Calculated properties

regular near-interface Si–Si bond in SiO2/Si0.75Ge0.25(001) (Si0.75Ge0.25 pseudomorphic to Si), 1.6 Å from interface 1 on the Si0.75Ge0.25 side, at a site with 1 O and 3 Si nearest neighbours by HSE06 (remark: one site in one model) => shortest distance across the site, Si-Si (charge state +1) 2.71 Å